* trisilylamine adsorbed on bare Pt(111), coverage 0.94 per nm², reacted: split into Si3NH3 (on Pt) and 6 × H (on Pt), 6 Si-H bonds opened: r2SCAN+rVV10 shortest bond from adsorbate Si to surface Pt 2.30 Å, shortest bond from adsorbate N to surface Pt 2.37 Å, shortest bond from adsorbate H to surface Pt 1.72 Å